Simulation summary

MACE-MPA-0 (machine-learned potential) run on monoclinic Hg2Mn4SeTe5 [Cm] finished: formation energy from the elements = -0.19 eV/atom
r2SCAN run on rhombohedral Cu5Ir [R32], biaxially strained by -1.5% in the (10-10) plane finished: theoretical bandgap = 0.00 eV
MACE-MPA-0 (machine-learned potential) run on rhombohedral Al9Rh5Cu [R3], P = 6 GPa finished: cell volume per atom = 15.0 A^3/atom
HSE06 run on monoclinic HgCd5S3Te3 [Cm] finished: density = 5.697 g cm⁻³, mean nearest-neighbour distance = 2.622 Å, unit-cell edge length a = 16.30 Å, b-axis length = 4.409 Å, c-axis length = 10.45 Å, β (conventional cell) = 105.5 °
SOGGA11 run on monoclinic In2ScSiTe2 [C2/c], P = 1 GPa finished: theoretical bandgap = 0.00 eV
r2SCAN+D3(BJ)-ATM run on triclinic C10H8BCl2N2 [P-1], P = 4 GPa (remark: doubtful: the gap is so narrow that the bands may be crossed or inverted) finished: theoretical bandgap = 0.12 eV
PBEsol run on tetragonal V5Se4 [I4/m], using the Ta5Se4 cell parameters finished: mean nearest-neighbour distance = 2.543 Å, mean first-shell distance at the V site = 2.882 Å
LDA run on hexagonal Al3AgNiPtZr3 [P-62c] finished: theoretical bandgap = 0.00 eV
PBEsol run on L10 MnNi [P4/mmm] (remark: doubtful: it relaxed to a cell whose proportions differ from the given one's by over 8%) finished: net magnetization = 0.00 μ_B/atom
r2SCAN+D3(BJ) run on triclinic C6H4F4I2N2 [P-1] finished: formation energy from the elements = -0.49 eV/atom
r2SCAN run on tetragonal SnHgSe [P4/nmm] finished: formation energy from the elements = -0.27 eV/atom
PBEsol run on Ni4BSi [P4/mmm] finished: DOS within ~0.2 eV of E_F = 0.326 states/eV per atom
HSE06 run on tetragonal Fr2AsOF5 [I4mm] finished: theoretical minimum direct band gap = 5.261 eV
HSE06+D3 run on monoclinic AgNCO [P2_1/m] finished: theoretical bandgap = 4.48 eV
HSE06 run on tetragonal Al2Ga3As5 [I-4m2], ε_[100] = +3%, uniaxial (remark: doubtful: the k-mesh, or the interpolation on it, may be too coarse) finished: theoretical bandgap = 1.58 eV; vs measured: Al0.40Ga0.60As (alloy, F-43m): band gap = 1.92 eV (film, 296 K, band-edge photoluminescence peak energy, composition by AES)
SCAN+rVV10 run on rhombohedral BiTi2As [R-3m] finished: formation energy from the elements = -0.59 eV/atom
HSE12 run on orthorhombic GaIn4B2P7 [Imm2], biaxially strained by +1% in the (010) plane finished: theoretical minimum direct band gap = 1.287 eV, median photon energy hν for optical transitions = 5.266 eV
HSE06+D3 run on trigonal Sn3Hf2S2Se8 [P3m1], biaxially strained by +1.5% in the (0001) plane finished: cell volume per atom = 26.2 A^3/atom
PBE0-1/3 run on orthorhombic Al4B3Sb7 [Imm2] finished: theoretical minimum direct band gap = 2.072 eV
PBEsol+U run on tetragonal YMg4Na3 [P4/mmm] finished: cell volume per atom = 27.6 A^3/atom
mBEEF run on tetragonal SnWSr4O8 [P4/mmm] (remark: doubtful: it includes the strain energy of another functional's geometry) finished: formation energy from the elements = -2.62 eV/atom
PET-OMat-S (machine-learned potential) run on Sc3CoIn3Ge2 [P-62m] finished: G_H = 46.09 GPa, modulus of elasticity (Hill average) = 116.9 GPa, C11 = 142.8 GPa, C12 = 55.95 GPa, C13 = 60.26 GPa, C33 = 118.7 GPa
PBEsol run on monoclinic Cu2InLuTe4 [P2/m] finished: formation energy from the elements = -0.42 eV/atom
PBEsol run on Ge2Bi2Se5, nanosheet finished: electron band mass = 0.11 mₑ